DFT results

Formula & Case & Functional & Remark & Result \\
\hline
low-density amorphous InGaZnO4 (5.53 g/cm³) & In atom (bonded to 5 O at 2.03 to 2.17 Å), defect-free, quenched sample 4 & DFT-r2SCAN & such values missed their lab check, which had only other elements; a learned potential made the glass; the sign means little, as η is near 1 & quadrupole coupling C_Q of ¹¹⁵In 208 MHz; field-gradient asymmetry η 0.99 \\
amorphous In-Ga-Zn oxide (In:Ga:Zn = 2:2:1) & In atom (bonded to 5 O at 2.04 to 2.61 Å), defect-free, quenched sample 4 & r2SCAN with semicore states & such values missed their lab check, which had only other elements; a learned potential made the glass & quadrupole coupling C_Q of ¹¹⁵In -267 MHz \\
amorphous In-Ga-Zn oxide (In:Ga:Zn = 1:1:2) & In atom (bonded to 6 O; 2.71 Å from the defect) at interstitial H (charge +1; as a hydroxyl; nearest metals Zn at 2.2 Å, Zn at 2.5 Å, Zn at 2.5 Å, In at 2.7 Å and Zn at 3.1 Å) & HSE06 on r2SCAN geometries & such values missed their lab check, which had only other elements; a learned potential made the glass & quadrupole coupling C_Q of ¹¹⁵In -324 MHz \\
amorphous In-Ga-Zn-O (In:Ga:Zn = 1:3:6) & In atom (bonded to 5 O; 3.06 Å from the defect) at interstitial H (charge -1; as H on metal; nearest metals Zn at 1.6 Å, Zn at 1.7 Å, Ga at 2.3 Å, Zn at 2.8 Å and In at 3.1 Å) & HSE06 on r2SCAN geometries & such values missed their lab check, which had only other elements; a learned potential made the glass; usually not the lowest form at this charge & quadrupole coupling C_Q of ¹¹⁵In -152 MHz \\
amorphous In-Ga-Zn-O (In:Ga:Zn = 3:1:2) & In atom (bonded to 6 O at 2.07 to 2.37 Å), defect-free, quenched sample 1 & LAK on r2SCAN geometries & such values missed their lab check, which had only other elements; a learned potential made the glass & quadrupole coupling C_Q of ¹¹⁵In 216 MHz \\
a-In2O3 & In atom (bonded to 5 O; 3.61 Å from the defect) at an O vacancy (charge +2; the missing O was bonded to 4 In; nearest metals In at 2.3 Å, In at 2.5 Å, In at 2.5 Å, In at 2.6 Å and In at 3.1 Å) & LAK on r2SCAN geometries & such values missed their lab check, which had only other elements; a learned potential made the glass & quadrupole coupling C_Q of ¹¹⁵In -213 MHz \\
amorphous In-Ga-Zn-O (In:Ga:Zn = 3:1:1) & In atom (neighbours O at 2.00, 2.05, 2.08 and 2.14 Å; nearest metal Zn at 2.86 Å; 2.61 Å from the defect) at interstitial H (charge +1; as a hydroxyl; nearest metals In at 2.6 Å, In at 2.7 Å, In at 2.8 Å, Ga at 2.8 Å and In at 3.0 Å) & HSE06 on r2SCAN geometries & such values missed their lab check, which had only other elements; a learned potential made the glass & quadrupole coupling C_Q of ¹¹⁵In -319 MHz; field-gradient asymmetry η 0.45 \\
amorphous In-Ga-Zn-O (In:Ga:Zn = 2:1:1) & In atom (bonded to 6 O; to 5 O without the defect; 2.89 Å from the defect) at interstitial H (charge -1; as H on metal; nearest metals In at 1.9 Å, In at 1.9 Å, In at 2.9 Å, Zn at 3.3 Å and Ga at 3.4 Å) & HSE06 on r2SCAN geometries & such values missed their lab check, which had only other elements; a learned potential made the glass; usually not the lowest form at this charge & quadrupole coupling C_Q of ¹¹⁵In 279 MHz \\